Simulation summary

Q: What does r2SCAN with HSE06 band edges give for interstitial N in InGaN2 (I-42d) (remark: further charges may be stable)?
A: The (2+/3+) thermodynamic transition level above the valence band edge is 0.16 eV.

Task: estimate the hybrid DFT (HSE06) result for the complex formed by an O vacancy and Zr incorporated on the Ga sublattice in β-gallium sesquioxide (C2/m) (remark: at or just beyond a band edge in HSE06).
Answer: (1-/0) thermodynamic transition level above the valence band edge 4.52 eV and (1-/0) thermodynamic transition level below the conduction band edge -0.32 eV

Q: What does r2SCAN with HSE06 band edges give for a Ti vacancy in Y4Ti3GeO14 (R-3m)?
A: The (3+/4+) thermodynamic transition level above the valence band edge is 0.99 eV and the (3+/4+) thermodynamic transition level below the conduction band edge is 3.50 eV.

Task: estimate the hybrid DFT (HSE06) result for Ni incorporated on the Si sublattice in zincblende Ge0.5Si0.5 (remark: further charges may be stable).
Answer: (1-/0) thermodynamic transition level above the valence band edge 0.46 eV and (1-/0) thermodynamic transition level below the conduction band edge 0.64 eV

Q: What does r2SCAN with HSE06 band edges give for a La vacancy in Ca2LaNbO6 (Pc)?
A: The (1+/2+) thermodynamic transition level above the valence band edge is 0.98 eV.

Task: estimate the DD-RSH-CAM result for interstitial P in Si (elemental silicon).
Answer: (0/1+) thermodynamic transition level above the valence band edge 0.50 eV, (0/1+) thermodynamic transition level below the conduction band edge 0.59 eV, (1-/0) thermodynamic transition level above the valence band edge 0.64 eV and (1-/0) thermodynamic transition level below the conduction band edge 0.44 eV

Task: estimate the r2SCAN+rVV10 with HSE06 band edges result for Gd incorporated on the Pb sublattice in galena (lead monosulfide) (remark: further charges may be stable; 4f levels left out).
Answer: (0/1+) thermodynamic transition level above the valence band edge 0.80 eV and (0/1+) thermodynamic transition level below the conduction band edge 0.00 eV

Q: What does DD-RSH-CAM give for Te incorporated on the Sb sublattice in Sr2Sb2O2Se3 (C2/m) (remark: By its imaginary polar vibration the perfect crystal would distort at 0 K, and these numbers are for the undistorted form)?
A: The (1-/1+) thermodynamic transition level above the valence band edge is 0.39 eV and the (1-/1+) thermodynamic transition level below the conduction band edge is 0.84 eV.

Task: estimate the DD-RSH-CAM result for F incorporated on the S sublattice in Cu2CdGeSe2S2 (C2).
Answer: (1-/1+) thermodynamic transition level above the valence band edge 1.25 eV and (1-/1+) thermodynamic transition level below the conduction band edge 0.38 eV

Task: estimate the r2SCAN with HSE06 band edges result for Mo incorporated on the vanadium sublattice in CaV2O6 (calcium metavanadate) (C2/m) (remark: further charges may be stable).
Answer: (0/1+) thermodynamic transition level above the valence band edge 3.39 eV and (0/1+) thermodynamic transition level below the conduction band edge 1.12 eV

Q: What does hybrid DFT (HSE06) give for a Ge vacancy in Ag2CdGeTeSe3 (Cm)?
A: The (0/1+) thermodynamic transition level above the valence band edge is 0.62 eV and the (0/1+) thermodynamic transition level below the conduction band edge is 0.07 eV.

Q: What does r2SCAN with HSE06 band edges give for Nb incorporated on the Zr sublattice in Sr6ZrO8 (Fm-3m) (remark: further charges may be stable)?
A: The (0/1+) thermodynamic transition level above the valence band edge is 4.61 eV, the (0/1+) thermodynamic transition level below the conduction band edge is 0.69 eV, the (1-/0) thermodynamic transition level above the valence band edge is 5.06 eV and the (1-/0) thermodynamic transition level below the conduction band edge is 0.24 eV.